Crystal, Space group, Case, Method, Remark, Highest stable defect charge state [e], Minimum stable charge q_min [e]
Ga3AlP4, P-43m, "Se on P's site, an ordered alloy", HSE06, a further charge may be stable; this method missed its lab check, 1, 0.00